DFT results

Ga6PSb5 [P3m1], neutral Ga vacancy (site 6 of 6), 36-atom cell, from the pure elements
functional: PBEsol
remark: doubtful
formation energy E_f: 1.55 eV

Ag5Cu4 [R3]
functional: rMS-RPBEl
DOS near E_F (about ±0.4 eV): 0.284 states/eV per atom

Cu1 Se1 Tl1 [P4/nmm], neutral Se antisite on the Tl site (Se_Tl), 24-atom supercell
functional: LDA
calculated ε(lowest unoccupied) − ε(highest occupied): 0.000 eV

Cu1 Li2 O2 [C2/m], Mg at the Li position (Mg_Li), on 1 of 12 sublattice sites
functional: r2SCAN
lattice parameter a: 6.337 Å
cell parameter along the b axis: 2.857 Å
c-axis lattice parameter: 5.297 Å
avg. dopant–NN distance (4 neighbors): 1.963 Å
relative variation of the volume per atom: 2.456 %

As2 Cd1 Rb2 Sr1 [P4̄m2]
functional: RS-DDH
calculated largest E_g near the Fermi energy: 1.213 eV
calculated ε(lowest unoccupied) − ε(highest occupied): 1.213 eV

Ga1 Mn1 Ni1 Pd1 [I4̄m2], (100)-oriented surface, 5.7 Å thick
functional: r2SCAN
net magnetic moment μ: 1.17 μB per atom

Co1 Ir1 Ni1 Rh1 [R3m]
functional: MACE-MPA-0 (machine-learned potential)
E_form: 0.07 eV per atom

Co8 Fe4 Ge3 Si1 [Pm3̄m]
functional: MS2
net magnetic moment μ: 1.46 μB per atom

Hg1 S3 Se2 Zn4 [Imm2]
functional: HSE06
E_form: -0.78 eV per atom

Fe4 Ir1 [I4/m]
functional: HSE06
calculated electronic band gap: 0.00 eV

La1 Ni1 Rh1 Sn2 [P4/nmm]
functional: r2SCAN
DOS near E_F (about ±0.2 eV): 0.481 states/eV per atom

Ni2 Se1 Y2 [R3̄m], (112̄0)-oriented surface, 7.8 Å thick
functional: r²SCAN+rVV10
remark: doubtful: it includes the strain energy of another functional's geometry
specific surface energy: 1.55 J m⁻²

h-WO₃ [P6₃/mcm], P at the O position (P_O) (next to 1 W), on 1 of 18 sublattice sites
functional: HSE06
calculated ε(lowest unoccupied) − ε(highest occupied): 0.849 eV
net spin magnetisation per cell: 1 μB
largest atomic spin magnetic moment: 0.499 μB

Al1 Cr1 Ga2 O6 [R3], neutral Al antisite on the Cr site (Al_Cr), 40-atom supercell
functional: PBEsol+DMFT
maximum PM-phase persistent d-shell moment: 2.942 μB
largest unscreened (instantaneous) d-shell local moment: 3.072 μB

Co1 Ir3 [Imm2], (100)-oriented surface, 8.1 Å thick
functional: MACE-MPA-0 (machine-learned potential)
specific surface energy: 2.73 J m⁻²

Al2 As2 Ga1 Sb1 [Imm2], (010)-oriented surface, 12.4 Å thick
functional: HSE06
average nearest-neighbor distance: 2.487 Å
film thickness t from the outermost nuclear positions: 10.82 Å
closest atom–atom distance: 2.446 Å